Within PET-MAD-S 1.6 (machine-learned potential), β-germanium nitride (space group P63/m, hexagonal) (uniaxial ε_[0001] = +2%, ε⊥ = 0) is found to have an energy relative to the unstrained cell of 5.824 meV/atom and a uniaxial stress, positive in tension of 7.555 GPa. Within PET-MAD-S 1.6 (machine-learned potential), GePb2C2Sn (space group Imm2, orthorhombic) is found to have a lowest optical phonon at the zone centre (negative if imaginary) of 67.34 cm⁻¹. SrCaMn2Bi4 (space group P4mm) (+1.2% uniaxial strain along [100]) was studied in DFT-PBEsol (remark: not the ground state), where its volume equals 27 Å³ per atom. Within rVV10, Ga2NI (space group P-6m2, hexagonal) is found to have a volume of 23 Å³ per atom. YScNb2O8 (space group P1) (-1.5% uniaxial strain along [010]) was studied in MACE-MPA-0 (machine-learned potential), where its energy relative to the unstrained cell equals 1.584 meV/atom and its uniaxial stress, positive in tension equals -2.803 GPa. lanthanum copper oxyselenide (space group P4/nmm, tetragonal) (biaxial ε∥ = -1%, (001) plane) was studied in PET-OMAD-S (machine-learned potential), where its energy relative to the unstrained cell equals 1.487 meV/atom and its mean in-plane stress, positive in tension equals -1.375 GPa. Within DFT-HSE06, LaCo3B4O12 (space group R32) (+3% biaxial strain in the (0001) plane, other dimensions held) is found to have a calculated band gap of 3.5 eV. Within DFT (LDA), an isolated sheet of Ga4Te2SeS (biaxial in-plane strain ε = -1.2%) (remark: doubtful) is found to have an ionization potential of 5.5 eV. BaFe2HfO6 (space group R3, rhombohedral) (biaxial ε∥ = +2%, (10-10) plane) was studied in DFT-PBE, where its net moment equals 0.0 μB per atom. Within DFT-r2SCAN, TaInS2 (space group P63/mmc, hexagonal) is found to have an energy of formation of -1.0 eV per atom. Within DFT-PBE, CuZr (space group Cm) (+2% biaxial strain in the (100) plane) is found to have a lattice constant a of 6.407 Å, a lattice constant b of 8.448 Å, a lattice constant c of 5.518 Å, a density of 7.226 g/cm³, a mean distance to the nearest neighbour of 2.685 Å and a shortest distance from Zr to its first shell of neighbours of 2.757 Å. In the lab, unstrained CuZr (amorphous, metallic glass) shows a density of 7.33 g/cm³. InAlN2 (space group P3m1) (-1.5% uniaxial strain along [0001]) was studied in CHGNet 0.3.0+D3(BJ) (machine-learned potential), where its volume equals 13 Å³ per atom. Within DFT-PBEsol, InGaAs2 (space group P3m1) is found to have a bulk modulus of 60 GPa. Within DFT-PBE, Mg3Sn2O5 (space group Immm, orthorhombic) is found to have a volume of 13 Å³ per atom. GeSi4C5 (space group P3m1) was studied in DFT-PBE, where its hole mass (harmonic mean over directions) equals 0.559 m_e, its shear modulus (Hill average) equals 176.5 GPa, its Young's modulus (Hill average) equals 411.3 GPa, its elastic constant C11 equals 468.0 GPa and its elastic constant C12 equals 95.59 GPa. SnSi2 (space group P3m1, trigonal) was studied in PET-OMAD-S (machine-learned potential), where its volume equals 24 Å³ per atom. Within DFT-PBEsol, Ni7Al2Si2 (space group P-6m2, hexagonal) is found to have a density of 6.832 g/cm³, a mean distance to the nearest neighbour of 2.316 Å, a lattice constant a of 3.869 Å, a lattice constant c of 9.767 Å and a mean distance from the Si site to its 10 nearest neighbours of 2.445 Å. Within DFT-PBE, dhcp palladium (space group P63/mmc, hexagonal) (biaxial ε∥ = +3%, (0001) plane) is found to have a lowest optical phonon at the zone centre (negative if imaginary) of 59.28 cm⁻¹. Within DFT-PBE, SnReTeO8 (space group P3m1, trigonal) is found to have a density of states within about 0.4 eV of the Fermi level of 0.156 states/eV per atom. KLaHf2O6 (space group I-42m, tetragonal) (-1.5% axial strain in the [001] direction) was studied in DFT-PBEsol, where its volume equals 13 Å³ per atom. Within GW (G0W0 from PBE), CdMgO2 (space group R-3m) is found to have a calculated band gap of 2.6 eV. Ba2CuTe3 (space group P-6) (at 2 GPa) was studied in DFT-PBEsol, where its calculated band gap equals 0.0 eV. Co2SiO5 (space group Cmc21) was studied in DFT-r2SCAN, where its largest spin moment on one atom equals 2.770 μB. Within revPBE+D3(BJ), In6Te7 (space group P21/m, monoclinic) (pressure: 6 GPa) is found to have a volume of 27 Å³ per atom.